DFT results

When the reaction PH3(g) → PH2* + H* (dissociative adsorption) at the two atoms of one dimer (bare Si and bare Si) on clean Si$_{0.5}$Ge$_{0.5}$(001)-(2×1) surface of a layer commensurate with the silicon lattice (−2.0% in-plane strain) (A = 2.36 nm² per surface cell) is calculated with r²SCAN+rVV10 (remark: one random arrangement of the alloy), the zero-point correction to the activation barrier (from the adsorbed state) is -0.09 eV, the zero-point correction to the transition-state energy (relative to the separated reactants) is 0.00 eV, the zero-point correction to the adsorption energy before reaction is 0.09 eV and the zero-point correction to the reaction energy (from the separated reactants to the product) is 0.06 eV. When the etch step (*Si)GeBr3 + HF(g) → *SiH + GeBr3F(g) (HF breaking the last Ge-Si back bond) on mono-H-terminated Si(111), one H per top-layer Si (surface area of 1.15 nm² per cell) is calculated with r²SCAN+rVV10, the zero-point correction to the activation barrier (from the adsorbed state) is -0.15 eV, the zero-point correction to the transition-state energy (relative to the separated reactants) is -0.10 eV, the zero-point correction to the adsorption energy before reaction is 0.05 eV and the zero-point correction to the reaction energy (from the separated reactants to the separated products) is 0.00 eV. When the etch step (*O)3Si(NH2) + HF(g) → (*O)3SiF + NH3(g) (HF replacing NH2) on (101) surface of α-cristobalite SiO$_2$ with a single-silanol density of 4.9 nm⁻² (simulation cell of 1.63 nm²) is calculated with r²SCAN+rVV10, the zero-point correction to the activation barrier (from the adsorbed state) is 0.07 eV, the zero-point correction to the transition-state energy (relative to the separated reactants) is 0.15 eV, the zero-point correction to the adsorption energy before reaction is 0.07 eV and the zero-point correction to the reaction energy (from the separated reactants to the separated products) is 0.03 eV. We ran r²SCAN+rVV10 on the ligand transfer F* + SiHCl(CH3)2 → Cl* + SiHF(CH3)2, which hands Cl to a top Al atom (originally bonded to 2 O and 2 F) on fluorinated α-Al$_2$O$_3$(0001) with 10.2 F/nm² (surface area of 1.37 nm² per cell) (remark: the starting site has a lower form) and found that its zero-point correction to the activation barrier (from the adsorbed state) is 0.00 eV, its zero-point correction to the transition-state energy (relative to the separated reactants) is 0.02 eV, its zero-point correction to the adsorption energy before reaction is 0.03 eV and its zero-point correction to the reaction energy (from the separated reactants to the separated products) is 0.00 eV. We ran r²SCAN+rVV10 on the reaction SiCl2(g) + CH3* → CH2(SiHCl2)* (insertion in a surface bond) at a surface Si atom on otherwise hydrogen-covered 4H-SiC(0001) (neighbouring Si site occupied by H, cell area 0.98 nm²) and found that its zero-point correction to the activation barrier (from the adsorbed state) is -0.11 eV, its zero-point correction to the transition-state energy (relative to the separated reactants) is -0.09 eV, its zero-point correction to the adsorption energy before reaction is 0.02 eV and its zero-point correction to the reaction energy (from the separated reactants to the product) is 0.01 eV. When the ligand transfer O* + CCl4 → O-CCl3* + Cl*, which hands Cl to a top Zn atom (originally bonded to 3 O) on wurtzite-type ZnO(10$\bar{1}$0), clean surface (surface area of 1.34 nm² per cell) is calculated with r²SCAN+rVV10, the zero-point correction to the activation barrier (from the adsorbed state) is -0.02 eV, the zero-point correction to the transition-state energy (relative to the separated reactants) is 0.00 eV and the zero-point correction to the adsorption energy before reaction is 0.02 eV. We ran r²SCAN+rVV10 on the reaction Mg(C5H5)2(g) + NH2* → NH(MgC5H5)* + C5H6(g) (exchange with a surface group; the two bonds swap partners) at a surface In atom on otherwise uncovered (10$\bar{1}$0) surface of InN (neighbouring N site occupied by H, cell area 1.61 nm²) (remark: the saddle covers only a later part of the step; the surface rearranged as it relaxed) and found that its zero-point correction to the activation barrier (from the start of the path) is -0.12 eV and its zero-point correction to the transition-state energy (relative to the separated reactants) is -0.13 eV. When the reaction Bi (adatom) + Ge (top layer) → Bi (top layer) + Ge (adatom) (an adatom's exchange into the top layer) on clean Ge(001)-2×1 (2.56 nm² cell) is calculated with r²SCAN+rVV10, the zero-point correction to the activation barrier is -0.02 eV and the zero-point correction to the reaction energy is 0.00 eV.